Calculated properties

We ran DFT-r2SCAN on the (110) surface plane of BaZnIn4 (Cmcm) (13.5 Å slab) and found that its density of states within about 0.2 eV of the Fermi level is 0.369 states/eV per atom.

When a V_Se⁰ center (site 4 of 4) in TiSnPt2Se8 (C2/m) (24-atom supercell) is calculated with HSE12s, the density of states within about 0.4 eV of the Fermi level is 0.170 states/eV per atom.

When the (10-10) surface plane of Ti2NiAl3 (P6_3/mmc) (8.8 Å slab) is calculated with MEAM (force field), the surface energy is 1.89 J/m².

When the (10-10) surface plane of CrRh2 (P-62m) (18.4 Å slab) is calculated with DFT-r2SCAN (remark: doubtful), the mean distance to the nearest neighbour is 2.531 Å, the distance between the film's outermost nuclei is 16.88 Å and the shortest distance between two atoms is 2.486 Å.